First-principles data

Ta at the (11-23)[1-100] symmetric tilt grain boundary of hcp Ru (solute replacing Ru at 2.0 Å from the GB plane, coverage of 1 atom per 0.83 nm²) was studied in r2SCAN meta-GGA (remark: this method missed its lab check), where its segregation energy from a substitutional site in bulk Ru (negative if bound) equals -0.10 eV.